Calculations on one impact of a neutral 25 eV Ar atom on Br/Si(100)-(2×1) (two Br per dimer, one on each atom) (incident along the normal, on a line that passes 0.93 Å from Br 2.1 Å above the top and 0.70 Å from Si at the top, slab at 0 K) with RPBE on r2SCAN geometries (remark: not checked against measurements; one trajectory, not a mean) yield an energy of the relaxed post-impact slab and all outgoing species at rest, relative to the initial slab plus the isolated projectile of 6.47 eV.